At the DFT-r2SCAN level, NiCu₂ (space group P-3m1) shows a stiffness coefficient c11 of 316 GPa, a stiffness coefficient c12 of 131 GPa, a stiffness coefficient c13 of 108 GPa, a stiffness coefficient c33 of 331 GPa, a stiffness coefficient c44 of 59.2 GPa and a stiffness coefficient c14 of -33.5 GPa.